Computed values

baddeleyite (ZrO2), La–vacancy complex (LaZr–VO), charge +2, spin 1/2, on the O site with 3 Zr at a mean 2.09 Å, about C1 symmetry, nucleus: O with 2 Zr at 1.98 to 2.19 Å and 1 La at 2.40 Å, 2.43 Å from the atom with the most spin
functional: DD-PBE0 on HSE06 geometries
¹⁷O Fermi contact term: -31.2 MHz
¹⁷O anisotropic HFCC A_aniso (A∥ = A_iso + 2A_aniso): -33.3 MHz
¹⁷O NQCC: -3.47 MHz
spin density integrated over the atom's Voronoi cell: 0.204 electrons

third intermediate in the aqueous cleavage of the Si-O bond of Si(OH)3-OH by H3PO4, 4 further explicit waters, etchant at 1 mol/L, associative path; at this point: adduct
functional: B3LYP-D4/C-PCM
internuclear distance of the scissile Si–O bond to the leaving group: 2.057 angstrom

amorphous indium gallium oxide with an atomic In:Ga ratio of 1:1, O atom (bonded to 3 In; 3.53 Å from the defect) at an O vacancy holding one H (charge -1; as H on metal; the missing O was bonded to 3 In and 1 Ga; nearest metals Ga at 1.5 Å, In at 2.4 Å, In at 2.4 Å, In at 2.5 Å and Ga at 3.6 Å)
functional: LAK on r2SCAN geometries
remark: such values missed their lab check; a learned potential made the glass; it may ionize in a larger cell; metals trap two of the electrons, and in HSE06 such forms are almost never as stable as charge +1
¹⁷O quadrupolar coupling constant C_Q: 2.91 MHz

interfacial In at coincident Cu(111)/w-AlN(0001) (Al-terminated), solute replacing the most open Cu atom, one per 0.72 nm², 13:9 surface-cell coincidence, 13.9° rotation, strain on AlN -2.2% and -2.2%
functional: DFT-r2SCAN
remark: not checked against measurements; an idealized interface, with no sites tried inside the AlN
E_seg relative to a substitutional site in bulk Cu (negative if bound): -0.22 eV

wurtzite BeO (space group P63mc), Li on Be's site next to interstitial H, charge 0, atom: O with 1 H at 0.97 Å and 3 Be at 1.69 Å, 1.0 Å from the defect
functional: r2SCAN ΔSCF
remark: such values missed their lab check
O 1s BE shift vs. pristine crystal: 1.98 eV
initial-state contribution to the O 1s core-level shift relative to the perfect crystal: 1.72 eV
final-state contribution to the O 1s core-level shift relative to the perfect crystal: 0.26 eV

cleavage of the Ge–Ge bond in Ge(GeH3)(OH)2-GeH3 (Ge cluster model) by HF in aqueous solution, reactants plus 2 explicit H2O, etchant conc. 1 M, direct non-adduct route
functional: r2SCAN-D4/SMD//B3LYP-D4
remark: this method missed its lab check
Gibbs energy change ΔG for forming the prereaction complex from the separated reactants at 25 °C: 13.1 kJ/mol
ΔG(TS1) relative to reactants at infinite separation, Ge-F forms, Ge-Ge breaks, 2 H transfers, 25 °C: 127.1 kJ/mol
Gibbs free energy change from the separated reactants to the bond-cleaved intermediate bearing a new group on the central atom at 25 °C: 114.4 kJ/mol
G(product complex) − G(separated reactants) at 25 °C: -2.9 kJ/mol

freestanding (101)-oriented tetragonal Hf0.5Zr0.5O2 (P42/nmc) thin film with a thickness of 6 cation layers, indexed on a 3.6 × 3.6 × 5.2 Å cell, Hf and Zr in alternate planes, bare, doped with 1 Y for Hf and 1 interstitial H per 45 Å² cell, dopants in the second cation layer
functional: one-shot HSE06 on r2SCAN+rVV10 orbitals and geometries
remark: not checked against measurements; the doped film is only metastable
E_sol (bixbyite Y2O3 and H2O consumed, monoclinic HfO2 released): -0.217 eV per Y

SiF4* dissociation to SiF3* + F* on the Ru/Si termination of CsCl-type RuSi(110), Si-precovered at 14.4 nm⁻², in-plane cell area 0.97 nm²
functional: optB88-vdW//rev-vdW-DF2
remark: the same calculation in rev-vdW-DF2 missed its lab check on clean surfaces' barriers
energy barrier for the surface reaction from the adsorbed initial state: 0.96 eV
transition-state energy referenced to the vapour-phase reactant: 0.66 eV
change in transition-state energy from the clean surface, with both energies relative to the gas: 0.04 eV

Ru(0001), with a quarter layer of O in hcp hollows (2×2), surface Ru atom (bonded to H, O and 9 Ru; 1.1 Å below the adsorbate-free surface's top heavy atom; one of 2 alike) beside reacted SiH2(NHtBu)2 (split into C8H20N2Si (on O and Ru) and 2 × H (on Ru)), coverage 0.57 per nm²
functional: RPBE ΔSCF on r2SCAN+rVV10 geometries
remark: its lab check passed, but had no case like this; other products may be lower
binding energy of the Ru 3d5/2 photoemission line (zero at the Fermi level, calibrated using one measured line): 279.95 eV
Ru 3d5/2 BE shift from the substrate signal: -0.05 eV

AlH2(acac) adsorbed on Al/Cu-terminated η2-CuAl(001) (axes b < c < a), acac: acetylacetonate
functional: detailed balance with unit sticking on optB88-vdW//rev-vdW-DF2
remark: the same calculation in rev-vdW-DF2 missed its lab check on binding energies
log10 of the thermal desorption rate constant k_des in s⁻¹ at 200 °C: -10.5
log10 of the thermal desorption rate constant k_des in s⁻¹ at 300 °C: -5.1
log10 of the thermal desorption rate constant k_des in s⁻¹ at 400 °C: -1.4

TiSi2 (space group Fddd), free-standing 1.28 nm diameter [001] nanowire, with a the shortest axis and c the longest, 78 atoms per repeat, as Ti26Si52, 300 K, current along the wire
functional: PBEsol on rescaled r2SCAN geometries
remark: not checked against measurements; partly reconstructed from the ideal cut; functionals differ widely on its moments; very sensitive to the Fermi level
ballistic conductance G_b with E_F shifted by -0.2 eV: 2.04 G₀
ballistic conductance G_b with E_F shifted by -0.1 eV: 1.62 G₀
ballistic conductance G_b with E_F shifted by +0.1 eV: 1.92 G₀
ballistic conductance G_b with E_F shifted by +0.2 eV: 2.29 G₀

MgAl2O4 spinel (space group Fd-3m), interstitial Zn
functional: r2SCAN with HSE06 band edges
remark: a lower state may be missing; the host's gap may be too narrow
E(0/2+) - E_VBM: 6.09 eV
E_CBM - E(0/2+): 1.09 eV

fluorinated α-Al2O3(0001), with 15.3 F per nm², ligand transfer F* + TiCl4 → Cl* + TiFCl3, which hands Cl to a top Al atom (originally bonded to 3 O and 3 F; already with 1 Cl in place of as many F), 1.37 nm² cell
functional: ωB97M-V//r2SCAN+rVV10
remark: not checked against measurements; a surface atom is also pulled from its site; the product has a lower form
ΔE_r from isolated reactants to desorbed products: 2.22 eV
reaction energy of the product desorption step: 0.68 eV

third transition state in the aqueous cleavage of the Si-Si bond of Si(OH)3-Si(SiH3)2GeH3 (a cluster model of SiGe) by HF, 3 further explicit waters, etchant at 1 mol/L, associative path; at this point: H transfer
functional: ωB97M-V/SMD//B3LYP-D4
net atomic charge of the silicon centre from intrinsic atomic orbitals: 2.01 e
partial charge on the leaving silicon from intrinsic atomic orbital analysis: -0.38 e

the gas-phase protolysis InClI2 + HI → InI3 + HCl
functional: ωB97X-D3(BJ)
S(TS) − S(separated reactants) at 298 K and 1 bar on the singlet spin surface: -151.0 J/(mol K)
ZPE correction to the singlet barrier height measured from the isolated reactants: -1.9 kJ/mol

amorphous indium gallium oxide with an atomic In:Ga ratio of 2:1, O atom (bonded to 2 In and 1 Ga; 2.71 Å from the defect) at interstitial H (charge -1; as H on metal; nearest metals In at 1.8 Å, In at 2.0 Å, Ga at 2.4 Å, Ga at 3.3 Å and Ga at 3.6 Å)
functional: LAK on r2SCAN geometries
remark: such values missed their lab check; a learned potential made the glass; usually not the lowest form at this charge
¹⁷O quadrupolar coupling constant C_Q: 4.61 MHz

zircon-type HfSiO4, Bi replacing Hf (BiHf), spin-polarized, total moment 1 μB at charge state 0 and 0 μB at charge state -1
functional: HISS
remark: such values missed their lab check
energy released on relaxing charge state 0 from the equilibrium geometry of charge state -1 to its own: 1.01 eV
Huang–Rhys factor S for relaxation in charge state 0 from the geometry of charge state -1: 17
effective mode energy in charge state 0, one-dimensional 0/-1 configuration coordinate: 51 meV
energy released on relaxing charge state -1 from the equilibrium geometry of charge state 0 to its own: 1.11 eV
Huang–Rhys factor S for relaxation in charge state -1 from the geometry of charge state 0: 19
effective mode energy in charge state -1, one-dimensional 0/-1 configuration coordinate: 52 meV

GaAs, W interstitial (W(i)), spin-polarized, total moment 3 μB at charge state +3 and 2 μB at charge state +2
functional: DFT-r2SCAN
remark: one charge would lose its carrier to a band; such values missed their lab check
energy released on relaxing charge state +3 from the equilibrium geometry of charge state +2 to its own: 0.14 eV
Huang–Rhys factor S for relaxation in charge state +3 from the geometry of charge state +2: 9.9
effective mode energy in charge state +3, one-dimensional +3/+2 configuration coordinate: 14 meV
energy released on relaxing charge state +2 from the equilibrium geometry of charge state +3 to its own: 0.15 eV
Huang–Rhys factor S for relaxation in charge state +2 from the geometry of charge state +3: 9.4
effective mode energy in charge state +2, one-dimensional +3/+2 configuration coordinate: 15 meV

monoclinic HfO2, vacancy–H complex (V(O)–H(i)), O site type: 3 × Hf at mean 2.08 Å, spin polarization 1 μB at q = 0 and 0 μB at q = -1, metastable minimum used for q = -1
functional: DFT-r2SCAN
remark: one charge is never the lowest (negative U); one vibration describes it poorly; such values missed their lab check
Huang–Rhys factor S for relaxation in charge state 0 from the geometry of charge state -1: 36
effective mode energy in charge state 0, one-dimensional 0/-1 configuration coordinate: 42 meV
effective mode energy in charge state -1, one-dimensional 0/-1 configuration coordinate: 37 meV

protonolysis reaction Nb(NH2)3Cl2(g) + NH3(g) → Nb(NH2)4Cl(g) + HCl(g)
functional: ωB97X-D3(BJ)
reaction entropy change ΔS at 298 K and a pressure of 1 bar: -16.0 J/(mol K)
zero-point energy correction to the reaction enthalpy: -7.8 kJ/mol

hexagonal La2O3 (space group P-3m1), Hf on La's site next to a vacancy of La, in its lowest form at each charge
functional: DD-r2SCAN
remark: not checked against measurements
E(2-/0) - E_VBM: 2.04 eV
pressure coefficient of the energy separation from the VBM up to the (0/-2) level: 1 meV/GPa
d(E_C − E_T)/dp, 0/-2 level: 2 meV/GPa

antiferrodistortive SrTiO3, Mo replacing Ti (MoTi), charge 0, spin 1, about C4h symmetry, nucleus: Ti with 6 O at 1.93 to 2.00 Å, 3.93 Å from the atom with the most spin, mean of 4 alike
functional: DFT-HSE06
remark: hardly checked against measurements for such a metal; much of the isotropic part may be the PAW potential's error; some of the distortion may be the host's own; the orbital term is left out, and may be large
principal titanium-47 hyperfine parameter closest to zero: 0.81 MHz
principal value of A(⁴⁷Ti) with the second-largest magnitude: 0.82 MHz
principal value of A(⁴⁷Ti) with the largest magnitude: 1.57 MHz
a_iso^core(⁴⁷Ti): 0.89 MHz

monoclinic Ga2O3, Ba replacing Ga (BaGa), tetrahedral gallium position, defect charge -1
functional: DFT-r2SCAN
Ba self-force constant along the softest principal axis: 12.4 eV/Å²
on-site force constant of Ba along the intermediate principal axis: 15.9 eV/Å²
Ba self-force constant along the stiffest principal axis: 17.4 eV/Å²

α-cristobalite SiO2(101) with 4.9 single silanols per nm², reaction O-Mg(C5H5)* + N2H4 → O-Mg(NHNH2)* + CpH (co-reactant's ligand exchange; following O-H* + MgCp2 → O-Mg(C5H5)* + CpH; the grafted Mg is bonded to one O and one OH of the surface), 1.63 nm² cell
functional: RPBE//r2SCAN+rVV10
remark: not checked against measurements
E(pre-reaction complex) − E(surface) − E(gas-phase reactant): -0.32 eV
reaction energy at the best site found, after byproduct desorption and relative to the separated reactants: 0.99 eV

cleavage of the Ge–Ge bond in the Ge cluster model Ge(GeH3)(OH)2-GeH3 by aqueous OH⁻, 1 further explicit water, etchant at 1 mol/L, associative path
functional: r2SCAN-D4/SMD//B3LYP-D4
remark: this method missed its lab check; the change with temperature is unreliable; with so few waters the barrier may be far off; ωB97M-V's barriers for Ge and SiGe are far above those from measured etch rates
log10 of the pseudo-first-order Eyring rate constant per bond in s⁻¹ at 80 °C and 1 mol/L etchant: 5.2

amorphous gallium zinc oxide with an atomic Ga:Zn ratio of 1:2, Ga atom (with a share of the trapped electrons; neighbours O at 1.90, 1.96 and 1.97 Å; nearest metal Zn at 2.38 Å; 2.71 Å from the defect) at an O vacancy holding one H (charge -1; as H on metal; the missing O was bonded to 1 Ga and 2 Zn; nearest metals Zn at 1.3 Å, Zn at 2.0 Å, Ga at 2.7 Å, Ga at 3.2 Å and Ga at 3.4 Å)
functional: DFT-r2SCAN
remark: such values missed their lab check; a learned potential made the glass; metals trap two of the electrons, and in HSE06 such forms are almost never as stable as charge +1; the sign means little, as η is near 1
⁷¹Ga quadrupole coupling constant (C_Q): 20.5 MHz
EFG asymmetry parameter η: 0.99

cubic Rh (space group No. 225), fluorine substituting for rhodium at an off-centre position, supercell, N_sites = 108
functional: DFT-r2SCAN
remark: not checked against measurements
energy gain relative to interstitial fluorine, with any replaced host atom returned to the bulk: 1.48 eV

zinc-blende AlP, Br replacing P (BrP)
functional: DFT-HSE06
remark: a further charge may be stable
highest stable charge state: 2 e
minimum stable charge q_min: 0.00 e

bare Al(111) surface, band of the C-C stretch of CH bonded to two C and Ru (mixed with the bend of CH bonded to two C and Ru; the higher in wavenumber of 2 such; 2 modes per cell) at the reacting site after the step RuCp2 → Ru(C5H5)* + C5H5*, in-plane cell area of 1.1 nm²
functional: DFT-PBEsol
remark: such values missed their lab check in r2SCAN+rVV10; the product may have lower forms
mean harmonic wavenumber weighted by IR intensity: 1346 cm-1

Si2N2O (space group Cmc21), Ni on Si's site, charge -2, spin 1, about C1 symmetry, nucleus: Ni with 1 O at 1.88 Å and 3 N at 1.93 to 1.96 Å, part of the defect and with the most spin
functional: DFT-HSE06
remark: transition-metal guests' couplings missed their lab check; much of the isotropic part may be the PAW potential's error; the orbital term is left out, and may be large
⁶¹Ni isotropic hyperfine coupling constant a_iso: 47.4 MHz

the reaction AlCpCl* → Al(Cp)* + Cl* on Al/Cu-terminated θ-CuAl2(101)
functional: optB88-vdW//rev-vdW-DF2
remark: the same calculation in rev-vdW-DF2 missed its lab check
energy barrier for the surface reaction from the adsorbed initial state: 0.07 eV

gas-phase oxidative addition Rh(EtCp) + CH3CH2I → Rh(C2H5)(EtCp)I
functional: PW6B95-D3(BJ)//ωB97X-D3(BJ)
remark: the same calculation in ωB97M-V missed its lab check on transition metals' reaction enthalpies
ΔH_rxn at 298 K: -264.9 kJ/mol